When a slab cut parallel to the (10-10) plane of ZnO (about 11 Å thick, with Cd for the outermost Zn) is calculated with LDA, the ionization energy is 5.46 eV.
When a trigonal ordered Cd0.25Zn0.75O(11-20) slab (space group #156) (8.2 Å film) is calculated with LDA, the ionization energy is 6.24 eV.
We ran GGA-PBE on a slab cut parallel to the (11-20) plane of ordered Ga0.5Al0.5N (about 8 Å thick, with Sc for the outermost Ga) and found that its ionization energy is 4.33 eV.
We ran HSEsol on a zincblende Si0.5Ge0.5(110) slab (7.9 Å film, hydrogen-capped) and found that its ionization energy is 5.02 eV.
When a sheet of SnSSe (space group C2/m) (1 layer) is calculated with PBE0@PBE, the ionization energy is 7.01 eV.
When a monoclinic AlGa5P6(010) slab (space group #8) (11.7 Å film) is calculated with GGA-PBE, the ionization energy is 5.41 eV.
We ran PBE+D3 on the (0001) surface of α-quartz GeO2 (space group P3221) (7.6 Å film) and found that its ionization energy is 8.16 eV.
We ran PBE+D3 on a slab cut parallel to the (001) plane of CsI (about 12 Å thick) and found that its ionization energy is 5.41 eV.
When the (010) surface of GeSc2SeTe3 (space group Imm2) (5.7 Å film) is calculated with r²SCAN, the ionization energy is 4.55 eV.
When a rhombohedral MgSnBi2(11-20) slab (space group #160) (9.7 Å film) is calculated with revPBE, the ionization energy is 4.18 eV.
We ran optB88-vdW on a trigonal Li2HfN2(10-11) slab (space group #164) (10.0 Å film) and found that its ionization energy is 3.71 eV.
When a trigonal ordered HgS0.5Se0.5(11-20) slab (space group #156) (6.4 Å film) is calculated with GGA-PBEsol, the ionization energy is 5.67 eV.
When the (010) surface of Sn2SiGe3 (space group Cm) (8.4 Å film, hydrogen-capped) is calculated with GGA-PBEsol, the ionization energy is 4.56 eV.
When a cubic LiH(001) slab (space group #225) (4.0 Å film) is calculated with rSCAN, the ionization energy is 4.33 eV.
When the (11-20) surface of InGaAlAs3 (space group P3m1) (8.2 Å film) is calculated with HSEsol, the ionization energy is 5.57 eV.
We ran PBE+D3(BJ) on a sheet of BiGaTa2Se8 (space group P2) (2 layers) and found that its ionization energy is 5.39 eV.
When a (111) film of CaF2 (about 13 Å thick) is calculated with GGA-PBE, the ionization energy is 8.05 eV.
When the (110) surface of chalcopyrite ZnGeP2 (space group I-42d) (3.9 Å film) is calculated with HSE, the ionization energy is 6.18 eV.
When the (11-20) surface of MgZnSe2 (space group R3m) (4.1 Å film) is calculated with HSE06@PBE, the ionization energy is 6.81 eV.
We ran PW91 on an ultrathin sheet of Sc3Sb2AsSe3Te6 (remark: doubtful) and found that its ionization energy is 5.83 eV.
We ran rev-vdW-DF2 on an ultrathin sheet of monoclinic TlAlBr4 (space group #12) (2 layers) and found that its ionization energy is 6.65 eV.
We ran r²SCAN on the (11-20) surface of Al2CO (space group P-6m2) (3.5 Å film) and found that its ionization energy is 5.68 eV.
When a hexagonal YNbN2S(11-20) slab (space group #187) (3.6 Å film) is calculated with HSE06@PBE, the ionization energy is 6.72 eV.
We ran HSE06@PBE on an ultrathin sheet of monoclinic ordered Mg0.5Zn0.5I2 (space group #10) (2 layers) and found that its ionization energy is 6.81 eV.
When a rhombohedral ordered In0.5Ga0.5N(11-20) slab (space group #160) (10.2 Å film) is calculated with HSE06@PBE, the ionization energy is 6.06 eV.
We ran r2SCAN+rVV10 on a tetragonal ThOSe(100) slab (space group #129) (8.0 Å film) and found that its ionization energy is 4.88 eV.
When the (001) surface of Li2HOI (space group Pnma) (9.7 Å film) is calculated with PBE+D4, the ionization energy is 5.76 eV.
When a rhombohedral PbSnSeTe(11-20) slab (space group #160) (6.6 Å film) is calculated with GGA-PBEsol, the ionization energy is 4.43 eV.
We ran GGA-PBE on the (010) surface of Ge2BiSbTe5 (space group Cm) (9.2 Å film) and found that its ionization energy is 4.61 eV.
When a NaCl-type LuN(110) slab (10.1 Å film) is calculated with r2SCAN+rVV10, the ionization energy is 3.26 eV.
We ran r²SCAN on the (001) surface of FeSe2 (space group Pa-3) (5.7 Å film) (remark: doubtful) and found that its ionization energy is 4.99 eV.
When an ultrathin sheet of trigonal ordered GaTe0.5Se0.5 (space group #156) (1 layer) is calculated with HSE06@PBE (remark: doubtful), the ionization energy is 5.80 eV.